Calculated properties

rhombohedral Ba3SiS4O (space group No. 160) by r²SCAN -> computed band gap 3.3 eV
Rh3Co3Al2 (space group Pm) by HSEsol -> computed band gap 0.0 eV
tetragonal Ca4La2As3O2 (101) surface (space group No. 139), slab thickness = 13.3 Å by HSE12s -> computed band gap 0.0 eV
cubic Ga8AsN7 (space group No. 225) by SCAN+rVV10 -> computed band gap 0.0 eV
monoclinic SnPb2Ge2Si (space group No. 8) by r²SCAN -> computed band gap 0.0 eV
NiSi2, (311) film, about 15 Å thick, with Ge for the outermost Si by HSE06 -> computed band gap 0.0 eV
hexagonal Nb4InB2P (11-20) surface (space group No. 187), slab thickness = 4.9 Å by r²SCAN -> computed band gap 0.0 eV
tetragonal In2GaAsSb2 (100) surface (space group No. 119), slab thickness = 6.6 Å by HSE06 -> computed band gap 0.6 eV
monoclinic InSiTe3 (space group No. 12), freestanding sheet, 1L by HSE06+D3 -> computed band gap 1.5 eV
Ca3MoO6 (space group R-3) by HSE06 -> computed band gap 4.1 eV
rhombohedral La4InGa3 (space group No. 166) by HSE06 -> computed band gap 0.0 eV
La2PdGa10, (101)-oriented film, ~13 Å thick, indexed on the ordered crystal's axes by HSE06 -> computed band gap 0.0 eV
monoclinic TaMoSiC3 (space group No. 8) by BEEF-vdW -> computed band gap 0.0 eV
BaPdSn3, (100)-oriented film, thickness ≈ 10 Å by HSE06 -> computed band gap 0.0 eV
rhombohedral LiLuTe2 (11-20) surface (space group No. 166), slab thickness = 14.7 Å by LDA -> computed band gap 1.0 eV
GeSiN2O (space group Cc), (010) surface, 5.6 Å film by MS1 -> computed band gap 2.5 eV